ωB97X-D3(BJ) run on product complex for the gas-phase protonolysis reaction SiF3NH2 + NH3 → SiF2(NH2)2 + HF, singlet finished: Si-F distance (bond that the reaction breaks) = 3.33 Å, Si-F Mayer bond order (bond that the reaction breaks) = 0.03, H-N distance (bond that the reaction breaks) = 1.72 Å, H-N Mayer bond order (bond that the reaction breaks) = 0.13, Si-N distance (bond that the reaction forms) = 1.73 Å, Si-N Mayer bond order (bond that the reaction forms) = 1.12
ωB97X-D3(BJ) run on reactant complex of the gas-phase ligand exchange InF3 + Si(CH3)3(N(CH3)2) → In(N(CH3)2)F2 + SiF(CH3)3, singlet finished: Si-F distance (bond that the reaction forms) = 3.52 Å, Si-F Mayer bond order (bond that the reaction forms) = 0.02
ωB97X-D3(BJ) run on transition state for the gas-phase ligand-exchange reaction RuOF4 + SiH2I2 → RuOF3I + SiH2FI, singlet path finished: Si-F distance (forming bond) = 2.21 Å, Si-F Mayer bond order (forming bond) = 0.26